* In2Ga3Sb5 in I-4m2, tetragonal, +1.6% biaxial strain in the (001) plane: DFT-PBEsol perpendicular strain ε⊥ along the (001) normal -1.607 %
* TlGaBi2 in P4/mmm, tetragonal, +1.6% uniaxial strain along [100]: DFT-PBE atomic volume 29.6 Å3/atom
* Hf2VN3 in Immm, spins alternating (110) planes: DFT-r2SCAN (remark: doubtful: it includes the strain energy of another functional's geometry) energy difference E − EFM (reference initialized as FM) 115.8 meV per V atom
* Ni2P2S3Se3 in R3, rhombohedral: optB88-vdW maximum spin magnetic moment on a single atom 1.075 μB
* h-BN in P63/mmc: DFT (LDA) (remark: doubtful) mh* (harmonic average over directions) 0.893 m₀
* alpha-NiS in P63/mmc, -1% biaxial strain in the (0001) plane: DFT-PBEsol mean density of states in a window of roughly ±0.2 eV centred on EF 0.601 states/eV per atom, average Fermi velocity 3.614 10⁵ m/s, strain-induced change in total energy 2.089 meV/atom, mean biaxial stress (tension positive) -2.510 GPa
* Nb (niobium) in Im-3m, cubic: RPBE N(EF) 1.578 states/eV per atom, average Fermi velocity 5.643 10⁵ m/s
* HGaO2 in P2_13, cubic: DFT-r2SCAN calculated minimum direct band gap 3.077 eV [measured: HGaO2 (α, orthorhombic, Pnma): optical gap 5.27 eV (direct allowed, sol-gel film on quartz annealed at 300 C, UV-VIS absorption)]